Simulation summary

Q: What does HSE06 give for a nearest-neighbor Mg(Si)–Na(i) pair in α-quartz silica (space group P3_221) (charge 0, spin 1/2, about C1 symmetry, nucleus: Na with 6 O at 2.19 to 2.46 Å, part of the defect, 2.46 Å from the atom with the most spin) (remark: the isotropic part lacks core polarization)?
A: The A(²³Na) principal component of smallest magnitude is -1.44 MHz, the principal component of the sodium-23 hyperfine interaction with the second-largest magnitude is -2.99 MHz and the largest-magnitude principal value of the ²³Na hyperfine tensor is -3.59 MHz.